Calculated properties

LiReO4 (space group F-43m) was studied in PBE, where its calculated band gap equals 4.40 eV.
epsilon-ZrH2 was studied in r²SCAN, where its D_calc equals 5.64 g/cm^3, its E_coh per atom equals 4.09 eV atom⁻¹ and its D(EF) equals 0.18 per eV per atom. As measured, it has a density of 5.61 g/cm³ (298 K) and a cohesive energy of 4.19 eV per atom.
Ca3HgTl (space group Pmc2_1) (compare: mixture) was studied in RPBE, where its volume V from the Hammer–Hansen–Nørskov functional (RPBE) equals 33.42 Å³/atom and its RPBE formation energy equals -0.333 eV atom⁻¹.
Within PBE, U2ZrB4H2 (space group R-3m) is found to have a formation enthalpy of -0.56 eV atom⁻¹.
BeCO3 (space group I-4) was studied in r2SCAN, of the electrons alone, at long wavelengths, where its index of refraction (n) equals 1.488 and its double refraction equals 0.087.
Within HSE06, AlP (space group Cmc2_1) is found to have a calculated minimum vertical gap between the valence and conduction bands of 2.93 eV. When AlP (zincblende, F-43m) is measured, the smallest direct gap is 3.62 eV (298 K).
Within PBE0, CdZrF6 (space group Fm-3m) is found to have a cell volume per atom of 19.1 Å³/atom.
Nb2CoB2H (space group P4/mbm) (no spin) was studied in r²SCAN, where its D_calc equals 7.78 g/cm^3, its E_coh per atom equals 5.90 eV atom⁻¹ and its D(EF) equals 0.88 per eV per atom.
Ca2PdN2 (space group Cmc21) was studied in HSEsol, where its formation enthalpy equals -0.59 eV atom⁻¹.
ZrGa (space group R-3m) was studied in r²SCAN, where its formation enthalpy equals -0.58 eV atom⁻¹.
Cs2SrF4 (space group I4/mmm) was studied in HSE06, where its calculated band gap equals 7.68 eV.
HgAu2S2 (space group C2/c) was studied in r2SCAN+rVV10, where its D_calc equals 8.60 g/cm^3, its E_compound − E_competing phases equals 89 meV per atom and its E_coh per atom equals 2.96 eV atom⁻¹.
TlBa2InS4 (space group Ama2) was studied in r2SCAN+rVV10, where its formation enthalpy equals -1.55 eV atom⁻¹.
AgFeCl6 (space group P2_1/m) was studied in r2SCAN+U+rVV10, where its D_calc equals 3.41 g/cm^3 and its E_compound − E_competing phases equals 112 meV per atom.
Within PBEsol+DMFT at 600 K with a fixed double counting, Mn3FeSb4 (space group P-3m1) (double counting: fixed, kelvin: 600) is found to have a magnetic-ion contribution to the states at the poorer edge of the DMFT gap (0 if there is no gap or a wide band sets it) of 0.0 %.
Within PBE, NaYbAu2 (space group Cmcm) is found to have a cell volume per atom of 23.4 Å³/atom.
Within PBEsol, U3Pt3Ga8 (space group Immm) is found to have a formation enthalpy of -0.34 eV atom⁻¹.
Within r²SCAN, Sr2SiS4 (space group P2_1/m) is found to have a cell volume per atom of 24.6 Å³/atom.
Within PBE, MnNi3C (space group Pm-3m) is found to have a D_calc of 7.39 g/cm^3, an E_compound − E_competing phases of 160 meV per atom, an E_coh per atom of 5.13 eV atom⁻¹ and a D(EF) of 1.12 per eV per atom.
TlTmTe2 (space group R-3m) was studied in r2SCAN+rVV10, where its D_calc equals 7.81 g/cm^3 and its E_compound − E_competing phases equals -51 meV per atom. As measured, it has a density of 7.58 g/cm³ (α-NaFeO2 type, X-ray density).
Within r2SCAN+rVV10, MnPtRh2Se6 (space group R-3) is found to have a net magnetic moment μ of 0.00 μB per atom.
Within PBE, Ir3Be4B (space group Cmmm) is found to have a cell volume per atom of 10.4 Å³/atom.
Within r²SCAN, MgZnPo2 (space group I-42d) is found to have a D_calc of 6.16 g/cm^3, an E_compound − E_competing phases of 14 meV per atom and an E_coh per atom of 2.41 eV atom⁻¹.
Na2ZnS2 (space group Ibam) was studied in r2SCANh, where its cell volume per atom equals 20.9 Å³/atom.